First-principles data

Crystal	Space group	System	Theory	Result
GeMn2O6	P-31m	-	r²SCAN	V/N 9 A^3/atom
Pd(BF4)F	P4/n	species: BF3	r²SCAN	mean energy to give off all its BF3 as a solid 0.06 eV per formula unit of BF₃; theoretical gravimetric BF3 release capacity 32 %